Simulation summary

| Compound | Symmetry | System | Theory | Remark | Result |
|---|---|---|---|---|---|
| monoclinic zirconium(IV) oxide | P2_1/c | aluminum–carbon complex (AlZr–CO), +3 charge state, on the oxygen site with 3 zirconium neighbors between 2.05 and 2.16 Å | DFT (r2SCAN) | such values missed their lab check, which had only other elements | initial-state shift in Zr 3d core-electron binding energy (ΔCEBE) from its perfect-crystal value, for a single atom 3.1 Å from the defect center 0.81 eV; initial-state shift in Zr 3d core-electron binding energy (ΔCEBE) from its perfect-crystal value, for a single atom 3.6 Å from the defect center 0.83 eV; Zr 3d binding energy shift from the defect-free crystal in the initial-state approximation, for one atom 3.7 Å from the defect centre (lower value of 2 site types at this distance) 0.63 eV; initial-state chemical shift of the zirconium 3d binding energy, referenced to the perfect lattice, for the atom with the higher value of 2 distinct kinds lying 3.7 Å from the centre of the defect 0.72 eV; initial-state shift in Zr 3d core-electron binding energy (ΔCEBE) from its perfect-crystal value, for a single atom 3.8 Å from the defect center 0.35 eV |
| zircon (ZrSiO4) | - | phosphorus–hydrogen complex (P_Si–H_i), defect charge of -2 | DFT (r2SCAN) | such values missed their lab check, which had only other elements | initial-state shift in Zr 3d core-electron binding energy (ΔCEBE) from its perfect-crystal value, for a single atom 2.9 Å from the defect center -0.96 eV; initial-state shift in Zr 3d core-electron binding energy (ΔCEBE) from its perfect-crystal value, for a single atom 3.3 Å from the defect center -1.02 eV; initial-state shift in Zr 3d core-electron binding energy (ΔCEBE) from its perfect-crystal value, for a single atom 4.1 Å from the defect center -1.21 eV |